Simulation summary

When a Hf atom (in C6H18HfN3; bonded to 3 N, and to O of the surface) of the adsorbed product of the step O-H* + Hf(NMe2)4 → O-Hf(NMe2)3* + HNMe2 on Ge(100)-(2×1), with one OH and one H on each dimer, and every OH on the same side of the row (coverage 0.78 per nm²) is calculated with PBEsol ΔSCF on r²SCAN+rVV10 geometries (remark: its lab check passed, but had no case like this; its calibration, in a metal, may not carry over; the product may have lower forms; less sure for a transition metal in a compound), the core-level Hf 4f7/2 binding energy (from the vacuum level of the adsorbate-free surface, calibrated to one measured line) is 19.60 eV.
When an O atom (bonded to 3 In; 3.02 Å from the defect) at an O vacancy holding two H (charge 0; as two H on metals; the missing O was bonded to 1 In, 1 Ga and 1 Zn; nearest metals Zn at 1.9 Å, Ga at 1.9 Å, In at 2.3 Å, Zn at 3.4 Å and Zn at 3.5 Å) in amorphous In-Ga-Zn-O (In:Ga:Zn = 5:1:6) is calculated with LAK on r²SCAN geometries (remark: such values missed their lab check; a learned potential made the glass), the quadrupole coupling C_Q of ¹⁷O is 3.03 MHz.
When an O atom (bonded to 2 In and 2 Zn at 2.01 to 2.19 Å) in low-density amorphous InGaZnO4 (5.24 g/cm³) (defect-free, quenched sample 6) is calculated with DFT (r2SCAN) (remark: such values missed their lab check; a learned potential made the glass; the sign means little, as η is near 1), the quadrupole coupling C_Q of ¹⁷O is -1.79 MHz and the field-gradient asymmetry η is 0.91.
When the etch step (*O)2SiF2 + FNO(g) → (*O)SiF3 + *ONO (FNO breaking the Si-O back bond) on low-quartz SiO2 (0001) surface capped with F at 9.7 atoms per nm² (1.44 nm² cell) is calculated with RPBE//r²SCAN+rVV10 (remark: not checked against measurements), the adsorption energy before reaction (negative if bound) is 0.15 eV and the reaction energy (from the separated reactants to the product) is 0.93 eV.
We ran DFT (LDA) on monoclinic P21/c HfO2 (clamped to the polar phase's (111) plane at +3% biaxial strain, in its own lowest orientation) (remark: not checked against measurements) and found that its mean static permittivity (at fixed strain) is 18.7, its static permittivity normal to the film (at fixed strain, with its long axis at about 55° to the film's normal, its twofold axis at about 55° to the film's normal and the normal within its obtuse angle) is 18.9, its mean optical permittivity is 5.11, its lowest principal static permittivity (at fixed strain) is 15.1, its middle principal static permittivity (at fixed strain) is 19.7 and its highest principal static permittivity (at fixed strain) is 21.2.
When the reaction Ta(N(CH3)2)5* → Ta(CH3NCH2)(N(CH3)2)4* + H* on Al-terminated Al3Ta(110) is calculated with harmonic transition-state theory on rev-vdW-DF2 (remark: this method missed its lab check on barriers; the barrier may be too low, as DFT didn't follow the whole path), the log10 of the forward rate constant in s⁻¹ (200 °C) is 1.8, the log10 of the forward rate constant in s⁻¹ (300 °C) is 3.8, the log10 of the forward rate constant in s⁻¹ (400 °C) is 5.2, the log10 of the backward rate constant in s⁻¹ (300 °C, per site at unit coverages) is 4.6 and the log10 of the reaction probability per collision from the gas (300 °C) is -7.4.
We ran ωB97M-V//ωB97X-D3(BJ) on gaseous In(NMe2) (name: (dimethylamido)indium) (remark: not checked against measurements; more diffuse functions might bind the anion more) and found that its adiabatic electron affinity is 0.12 eV and its anion vertical detachment energy is 0.12 eV.
We ran rev-vdW-DF2//r²SCAN+rVV10 on the reaction O-H* + Hf(NMe2)4 → O-Hf(NMe2)3* + HNMe2 (Hf(NMe2)4 = tetrakis(dimethylamido)hafnium) at a full inhibitor layer of ethanol (bound by EtOH + OH* → C2H5O* + H2O; 4.7 per nm²), less one molecule per cell, on a-Ta2O5 (4.7 OH/nm²) (1.27 nm² cell) (remark: not checked against measurements; one patch of a glass that a learned potential made; the slab has a lower form) and found that its reaction energy (from the separated reactants to the adsorbed products) is -1.71 eV and its reaction energy (from the separated reactants to the separated products) is -1.59 eV.
When gaseous CH2ClBr⁺ (doublet, cation of: bromochloromethane) is calculated with ωB97X-D3(BJ), the Hirshfeld charge on the C atom is 0.04 e, the Hirshfeld charge on each H atom is 0.12 e, the Hirshfeld charge on the Cl atom is 0.27 e, the Hirshfeld charge on the Br atom is 0.45 e, the Hirshfeld spin population on the C atom is 0.02 and the Hirshfeld spin population on each H atom is 0.00.
We ran ωB97M-V//ωB97X-D3(BJ) on the removal of one hydrogen atom from an isolated SiH2(NH2) molecule to leave SiH(NH2) (remark: not checked against measurements) and found that its bond dissociation energy at 0 K is 2.05 eV.
When the reaction SiIN(CH3)2* → N(CH3)2* + SiI* on Si-terminated TaSi2(10-12) is calculated with RPBE//rev-vdW-DF2, the activation barrier from the adsorbed reactant is 0.37 eV.
When polar orthorhombic (Pca21) ZrO2 with Ti on 6.25% of the cation sites ((111) film at -3% biaxial strain, one quasi-random Zr30Ti2O64 cell, single domain, axis 1 the long one and 3 along the polarization as counted from fluorite) is calculated with r²SCAN+rVV10 (remark: not checked against measurements), the piezoelectric constant d33,f of a clamped film (along its normal) is -3.96 pm/V.
We ran PBE0-D3(BJ)//ωB97X-D3(BJ) on the gas-phase dissociative ionization e⁻ + Hacnac → acnac⁺ (rearranged) + H + 2 e⁻ (parent molecule: 4-methylamino-3-penten-2-one, acnac: the neutral radical of the 4-methylamino-3-penten-2-onato ligand) and found that its thermochemical threshold energy at 0 K is 9.96 eV.
When the gas-phase dissociative electron attachment e⁻ + nPrOH → CH2CH2OH + CH3⁻ (parent molecule: 1-propanol) is calculated with B2GP-PLYP-D3(BJ)//ωB97X-D3(BJ) (remark: not checked against measurements), the thermochemical threshold energy at 0 K is 3.75 eV.
When the reaction Te (adatom) + Si (top layer) → Te (top layer) + Si (adatom) (incorporation of an adatom) on clean Si(001)-2×1 (2.36 nm² cell) is calculated with r²SCAN+rVV10 (remark: not checked against measurements), the incorporation energy (negative if favourable) is 0.42 eV.
When P at the Σ9 (221)[1-10] symmetric tilt grain boundary in fcc Ir (one solute atom per 0.89 nm²) is calculated with RPBE (remark: only its sign in r2SCAN was checked against measurements), the Rice-Wang change in the work of separation per solute atom (negative if embrittling) (solute at its most stable site on either fracture surface) is -1.47 eV.
We ran vdW-DF2 on O3 on an otherwise clean Al(111) surface (coverage 0.91 per nm², reacted: split into 3 × O (on Al), 2 O-O bonds opened) (remark: the same calculation in r2SCAN+rVV10 missed its lab check; other products may be lower) and found that its reactive adsorption energy from the gas (negative if exothermic) is -16.22 eV.
When a freestanding 1.82 nm thick membrane with (111) surface orientation, made of cubic Mo (#229) (20 atomic layers, 300 K, current along [1-21]) is calculated with RPBE on rescaled r²SCAN geometries (remark: not checked against measurements), the ballistic conductance per width is 9.35 G₀/nm, the ballistic conductance per cross-sectional area is 0.395 ×10¹⁵ S/m², the ratio to the bulk's ballistic conductance per area is 0.327 and the ratio to the bulk's conductivity (at the same constant relaxation time) is 0.142.
When the 30° 1/3⟨1-100⟩ partial dislocation on the basal plane in hexagonal InN (#186) (Burgers vector 1/3⟨1-100⟩, line along ⟨11-20⟩, glide plane (0001), core structure: glide set, unreconstructed, dipole array with cores 17 Å apart) is calculated with DFT (r2SCAN) (remark: the same calculation in HSE06 missed its lab check; the cell has little or no gap, so it may not be converged; bands overlap or are partly filled), the highest filled level above the bulk valence band (over both cores, with a bulk gap of 0.08 eV) is 0.78 eV and the lowest empty level above the bulk valence band (over both cores, with a bulk gap of 0.08 eV) is 0.84 eV.
When the reaction Sn (adatom) + Si (top layer) → Sn (top layer) + Si (adatom) (incorporation of an adatom) on clean Si(001)-2×1, strained by −3.0% in its plane (2.22 nm² cell) is calculated with r²SCAN+rVV10, the mean length of the Sn atom's bonds to the host (as an adatom) is 2.72 Å and the mean length of the Sn atom's bonds to the host (in the top layer) is 2.66 Å.
When a single Al self-diffusion hop by the vacancy mechanism in trigonal Pd2Al3 (#164) (2.86 Å jump with fractional vector 0.33, 0.67, -0.29, from the 2d Al site to an equivalent one) is calculated with DFT (PBEsol) (remark: not checked against measurements), the energy barrier is 0.68 eV.
When the reaction HfI4 → HfI3* + I* (with one of the surface's OH pulled off it and onto the Hf in the product's settled form) on Cu2O(100) with a bridging OH density of 5.6 nm⁻², as a model of the native oxide on Cu (1.43 nm² cell) is calculated with rev-vdW-DF2//r²SCAN+rVV10 (remark: not checked against measurements), the reaction energy (from the separated reactants to the adsorbed products, with the surface annealed) is -2.35 eV.
When the ring-opening step cyclo[C(CC)CCCCHCH]* -> CCHCHC(CC)CC* on the Ru(10-11) surface is calculated with harmonic transition-state theory on r²SCAN+rVV10//rev-vdW-DF2 (remark: the same calculation in rev-vdW-DF2 missed its lab check on barriers), the log10 of the forward rate constant in s⁻¹ (200 °C) is 5.3, the log10 of the forward rate constant in s⁻¹ (300 °C) is 6.7, the log10 of the forward rate constant in s⁻¹ (400 °C) is 7.7 and the log10 of the backward rate constant in s⁻¹ (300 °C) is -1.8.
We ran DD-PBE0 on HSE06 geometries on a P–F defect pair (P_Si–F_C) in 4H-SiC (4H polytype, charge +1, spin 1/2, on the hexagonal site of Si and the quasi-cubic site of C, about C1 symmetry, nucleus: P with 3 C at 1.84 to 1.87 Å, part of the defect, 3.23 Å from the atom with the most spin) and found that its net spin on the atom (in its Voronoi cell) is 0.087 electrons.
We ran DFT (r2SCAN) on cubic Ta (#229) (in uniaxial strain normal to (111), lateral lattice held) and found that its distance between the Ta-Ta neighbours that the load stretches most (at 0% tensile strain) is 2.860 Å, its distance between the Ta-Ta neighbours that the load stretches most (at 1.2% tensile strain) is 2.895 Å, its distance between the Ta-Ta neighbours that the load stretches most (at 3% tensile strain) is 2.946 Å, its distance between the Ta-Ta neighbours that the load stretches most (at 6% tensile strain) is 3.032 Å, its distance between the Ta-Ta neighbours that the load stretches most (at 9% tensile strain) is 3.118 Å and its distance between the Ta-Ta neighbours that the load stretches most (at 12% tensile strain) is 3.204 Å.
We ran r²SCAN+rVV10 on r²SCAN geometries on interstitial Cu in amorphous SiBCN containing 8% H (charge -1, Fermi level at mid-gap, mean over cells' lowest sites) (remark: not checked against measurements; the glass is a bond-switching model; the guest binds to a flaw of the glass in some cells; the glass settled further in some cells) and found that its solution energy (against bulk Cu) is 0.02 eV and its solution energy (against a free Cu atom) is -4.12 eV.
When the gas-phase reaction Hf(NMe2)3(acac) → Hf(NMe2)3 + acac (acac: acetylacetonato) is calculated with a collision-limit estimate on PBE0-D3(BJ) (remark: not checked against measurements), the log10 of an upper bound on the high-pressure rate constant in s⁻¹ (200 °C) is -35.1, the log10 of an upper bound on the high-pressure rate constant in s⁻¹ (300 °C) is -25.3 and the log10 of an upper bound on the high-pressure rate constant in s⁻¹ (400 °C) is -18.4.
We ran HSE06 on r²SCAN+rVV10 geometries on Zr-doped o-HfO2 (Pca2₁) at 75% of the cation sites, with the dopants layered in successive adjacent cation planes perpendicular to a (stress-free, Zr24Hf8O64 cell, uniform polarization reversal through the tetragonal structure) and found that its calculated band gap (at the transition state) is 5.87 eV.
When In/Ta co-doped tetragonal Hf0.5Zr0.5O2 (P42/nmc) with 6.25% In and 6.25% Ta on the cation sites (stress-free, one quasi-random Hf14Zr14In2Ta2O64 cell) is calculated with DFT (LDA) (remark: not checked against measurements), the calculated band gap (counting any defect levels) is 3.75 eV.
We ran LAK on r²SCAN geometries on In-site-doped InAs (F-43m) with 2.8×10²⁰ Zn atoms per cm³ (1.56% of that sublattice) (periodic array of neutral dopants, at the undoped r2SCAN+rVV10 lattice, no spin-orbit coupling) (remark: the same calculation in HSE06 missed its lab check) and found that its calculated change in the band gap (undoped host with as many holes in jellium) is 0.002 eV, its rise of the absorption edge (undoped host with as many holes in jellium) is 0.242 eV, its optical effective mass (undoped host with as many holes in jellium) is 0.483 m_e and its unscreened plasma energy (undoped host with as many holes in jellium) is 0.890 eV.
When the appearance of O⁺ from gaseous AsOF under electron impact (co-products: AsF + 2 e⁻) is calculated with CCSD(T)//ωB97X-D3(BJ) (remark: not checked against measurements), the thermochemical threshold energy at 0 K is 19.07 eV.
When the aqueous conversion of [ZrCl3(H2O)4]⁺ (pentagonal bipyramidal, singlet) to [ZrCl3(H2O)5]⁺ (dodecahedral, singlet) (balanced by liquid water) is calculated with LC-ωPBE-D3(BJ)/SMD//B3LYP-D4 with no outer waters (remark: not checked against measurements), the standard Gibbs energy change at 25 °C is 13.7 kJ/mol.